Within DFT (PBEsol), TaPtAl2 in Pmc21 (+1% uniaxial strain along [001]) is found to have a density of states within about 0.2 eV of the Fermi energy of 0.500 states/eV per atom, an energy relative to the unstrained structure of 0.644 meV per atom and a tension-positive uniaxial stress of 1.348 GPa. Na2CO3 in C2/m (+1.2% biaxial strain in the (100) plane) was studied in r2SCAN meta-GGA (remark: doubtful), where its direction-averaged hole mass mh (harmonic mean) equals 3.091 m0. Within HSE06 hybrid DFT, LaScAl2O6 in P-3m1 (on the lattice of LaYAl2O6) is found to have a theoretical Eg of 4.7 eV. Within DFT (PBE), NiPO3 in C2/m is found to have a net spin moment of 0.0 μB/atom.